Computed values

According to r²SCAN+D3(BJ), NaAlI4 [I-4] (remark: doubtful: it relaxed to a cell whose proportions differ from the given one's by over 8%) has a calculated band gap of 4.29 eV. At the HISS level, PtB (platinum monoboride) [Pnma, orthorhombic] shows a calculated band gap of 0.00 eV. According to HSE, Ta2V3C2N3 [P3m1, trigonal] has a calculated band gap of 0.00 eV. According to DD-RSH-CAM, MgNaAgSnS4 [I-4, tetragonal] (+2.4% strain applied along the [001] axis) has a calculated band gap of 3.36 eV. According to r²SCANh, Fr3Cs3H2Br4 [C2/m, monoclinic] has a calculated band gap of 3.74 eV. At the LDA level, K3Br2ClF6 [C2/m] shows a calculated band gap of 2.76 eV. According to HSE, BaRh2Cu [R-3m] has a calculated band gap of 0.00 eV. According to HISS, Hf2SiGeO8 [I-4m2, tetragonal] has a calculated band gap of 8.17 eV.